Within PBE, the (010) PdTiSi<sub>2</sub> surface in Pmc2<sub>1</sub> (9.5 Å film) is found to have a work function of 4.63 eV. the (10-10) NiAs-type nickel(II) telluride surface (13.8 Å film) was studied in PBEsol, where its work function equals 4.69 eV.